Calculated properties

compound	theory	result
W in place of one Si atom 0.6 Å below the Si-terminated hexagonal MoSi2(10-11) surface	rev-vdW-DF2	z(W) − z(top atoms of clean surface) -0.36 Å; off-site displacement of W 0.23 Å; W–Si NN distance 2.58 Å; W–Mo NN distance 2.63 Å; Bader charge of the tungsten atom 0.21 e; maximum host-atom displacement 0.12 Å
single W-for-Rh substitution 0.2 Å under the mixed Al–Rh termination of RhAl(110)	rev-vdW-DF2	z(W) − z(top atoms of clean surface) 0.01 Å; off-site displacement of W 0.20 Å; W–Al NN distance 2.65 Å; W–Rh NN distance 2.89 Å; Bader charge of the tungsten atom -1.20 e; maximum host-atom displacement 0.10 Å